Computed values

Calculations on SiH4 adsorbed on AlN(0001), with NH2 on three in four of the top Al atoms and NH3 on the rest (coverage 1.00 per nm², intact) with r²SCAN+rVV10 (remark: the slab has an unscreened polarization field) yield a shortest adsorbate-surface Si(ads)···N(surf) contact (non-bonded) of 3.29 Å and a largest Δr(Si–H) upon adsorption of 0.004 Å. Calculations on SiH4 adsorbed on GaN(0001), with NH2 on three in four of the top Ga atoms and NH3 on the rest (coverage 0.95 per nm², intact) with r²SCAN+rVV10 (remark: the slab has an unscreened polarization field) yield a shortest adsorbate-surface Si(ads)···N(surf) contact (non-bonded) of 3.27 Å and a largest Δr(Si–H) upon adsorption of 0.004 Å. Calculations on SiF₄ on a single free h-BN sheet (intact molecule, surface coverage 0.74 nm^-2) with r²SCAN+rVV10 yield a shortest adsorbate-surface Si(ads)···N(surf) contact (non-bonded) of 3.46 Å and a largest Δr(Si–F) upon adsorption of 0.001 Å.